Cr(110)–zircon-structured ZrSiO4(101) interface by r2SCAN+rVV10 with HSE06 band edges → Schottky barrier height for electrons 2.23 eV
TaGe2 on InAlAs2(001) by r2SCAN with HSE06 band edges (remark: this method failed a lab check: a barrier's change between two contacts on one III–V crystal; this method failed a lab check: a barrier's change between two nitrides or other such compounds on Si or Ge) → Schottky barrier height for electrons 0.644 eV, Schottky barrier height for holes 0.717 eV
1L BiOI/Rh(100) interface by r2SCAN+rVV10 with HSE06 band edges (remark: this method failed a lab check: a barrier's change between two contacts, against spectra) → Schottky barrier height for electrons -0.376 eV, Schottky barrier height for holes 2.43 eV
fcc Ni(110) on top of hexagonal CdS(11-20) by r2SCAN+rVV10 with HSE06 band edges (remark: this method failed a lab check: a barrier's change between two metals on one substrate) → Schottky barrier height for electrons -0.00653 eV, Schottky barrier height for holes 2.20 eV; vs experimental value: Ni on CdS: Schottky barrier for electrons 0.45 eV (300 K)
Ca5Si3 on SiGe(110) by r2SCAN with HSE06 band edges → Schottky barrier height for electrons 0.743 eV, Schottky barrier height for holes 0.291 eV
cubic TiN(100) on top of hexagonal SrAgP(10-10) by r2SCAN+rVV10 with HSE06 band edges (remark: this method failed a lab check: a barrier's change between two metals on one substrate) → Schottky barrier height for electrons 0.564 eV, Schottky barrier height for holes 0.379 eV
RhGe on Ge(111) by r2SCAN with HSE06 band edges → Schottky barrier height for electrons 0.725 eV, Schottky barrier height for holes -0.0724 eV
cubic ScPt3(100) on top of monoclinic Y2S3(10-1) by r2SCAN+rVV10 with HSE06 band edges (remark: this method failed a lab check: a barrier's change between two metals on one substrate) → Schottky barrier height for electrons 0.0833 eV, Schottky barrier height for holes 2.26 eV
Fm-3m NiSi2(111) on R-3m RbTmS2(0001) by r2SCAN+rVV10 with HSE06 band edges (remark: this method failed a lab check: a barrier's change between two metals on one substrate; 4f levels left out) → Schottky barrier height for electrons 2.91 eV, Schottky barrier height for holes 0.277 eV
fcc Pb(111) on top of cubic MnO(100) by r2SCAN+rVV10 with HSE06 band edges (remark: this method failed a lab check: a barrier's change between two metals on one substrate) → Schottky barrier height for electrons 1.24 eV, Schottky barrier height for holes 1.76 eV
Pd(111) on HfO2(101) (tetragonal zirconia structure) by r2SCAN+rVV10 with HSE06 band edges → Schottky barrier height for electrons 3.14 eV
hexagonal YCu5(10-10) on top of rhombohedral NaErS2(0001) by r2SCAN+rVV10 with HSE06 band edges (remark: this method failed a lab check: a barrier's change between two metals on one substrate; 4f levels left out) → Schottky barrier height for electrons 1.54 eV, Schottky barrier height for holes 1.60 eV
Pd(001)–rock salt-structured LiF(001) interface by r2SCAN+rVV10 with HSE06 band edges → Schottky barrier height for electrons 6.83 eV
Ba on Ga2AsP(110) by r2SCAN with HSE06 band edges (remark: this method failed a lab check: a barrier's change between two contacts on one III–V crystal; this method failed a lab check: a barrier's change between two nitrides or other such compounds on Si or Ge) → Schottky barrier height for electrons 1.40 eV, Schottky barrier height for holes 0.405 eV
hexagonal VB2(10-11) on top of cubic ZnS(110) by r2SCAN+rVV10 with HSE06 band edges (remark: this method failed a lab check: a barrier's change between two metals on one substrate) → Schottky barrier height for electrons 0.933 eV, Schottky barrier height for holes 2.47 eV
tetragonal W5Si3(110) on top of tetragonal AlInAs2(100) [zincblende (110)] by r2SCAN+rVV10 with HSE06 band edges (remark: this method failed a lab check: a barrier's change between two metals on one substrate) → Schottky barrier height for electrons 0.393 eV, Schottky barrier height for holes 1.01 eV
trigonal Ag2F(01-11) on top of defect chalcopyrite ZnIn2Te4(001), coincidence cell 2 by r2SCAN+rVV10 with HSE06 band edges (remark: this method failed a lab check: a barrier's change between two metals on one substrate) → Schottky barrier height for electrons 0.745 eV, Schottky barrier height for holes 0.701 eV
Cu on Ga2AsSb(110) by r2SCAN with HSE06 band edges (remark: this method failed a lab check: a barrier's change between two contacts on one III–V crystal; this method failed a lab check: a barrier's change between two nitrides or other such compounds on Si or Ge) → Schottky barrier height for electrons 0.133 eV, Schottky barrier height for holes 0.279 eV
bcc K(111) on top of hexagonal ZnS(10-10) [4H polytype], coincidence cell 3 by r2SCAN+rVV10 with HSE06 band edges (remark: this method failed a lab check: a barrier's change between two metals on one substrate) → Schottky barrier height for electrons 1.33 eV, Schottky barrier height for holes 2.11 eV
CsCl-type NdHg(100) on top of tetragonal Cu2CdSiTe4(001) by r2SCAN+rVV10 with HSE06 band edges (remark: this method failed a lab check: a barrier's change between two metals on one substrate; 4f levels left out) → Schottky barrier height for electrons 0.672 eV, Schottky barrier height for holes 0.468 eV
P63/mmc Hf(10-11) on P-4m2 AlGaAs2(100) [zincblende (110)] by r2SCAN+rVV10 with HSE06 band edges (remark: this method failed a lab check: a barrier's change between two metals on one substrate) → Schottky barrier height for electrons 0.644 eV, Schottky barrier height for holes 1.11 eV
CoAl on GaSb(100) by r2SCAN with HSE06 band edges (remark: this method failed a lab check: a barrier's change between two contacts on one III–V crystal; this method failed a lab check: a barrier's change between two nitrides or other such compounds on Si or Ge) → Schottky barrier height for electrons 0.342 eV, Schottky barrier height for holes 0.196 eV
Zr on AlGaSb2(110) by r2SCAN with HSE06 band edges (remark: this method failed a lab check: a barrier's change between two contacts on one III–V crystal; this method failed a lab check: a barrier's change between two nitrides or other such compounds on Si or Ge) → Schottky barrier height for electrons 0.463 eV, Schottky barrier height for holes 0.385 eV
NiAl(110)–fluorite-structured BaF2(110) interface by r2SCAN+rVV10 with HSE06 band edges → Schottky barrier height for electrons 2.78 eV